Those unreacted O-H bonds that were held in place (2 per cell) around the step Ga-O-H* + HfCl4 → Ga-O-HfCl3* + HCl (earlier: GaMe3 binds at O-H and loses Me as CH4, then H2O replaces the grafted group's Me with OH, releasing CH4 (twice)) on (101) surface of α-cristobalite SiO2 with 4.9 Q³ silanols/nm² (1.6 nm² surface cell) was studied in finite-field PBEsol (remark: not checked against measurements; another conformer than in r2SCAN+rVV10; the product may have lower forms; each bond is taken as a local mode), where its total IR absorption intensity of these bonds' stretches in the step's product state (E-field along the surface normal) equals 263 km/mol.